First-principles data

clean GaAs(110), reaction Te (adatom) + As (top layer) → Te (top layer) + As (adatom) (an adatom's exchange into the top layer), 1.35 nm² cell | r2SCAN+rVV10 | zero-point energy correction to the reaction energy -0.01 eV
the reaction CH3CH(CH3)NC(CH3)N* + O* → CH3C(CH3)NC(CH3)N* + OH* on Cu(111) | optB88-vdW//rev-vdW-DF2 (remark: the same calculation in rev-vdW-DF2 missed its lab check) | activation barrier from reactants adsorbed at infinite separation 0.97 eV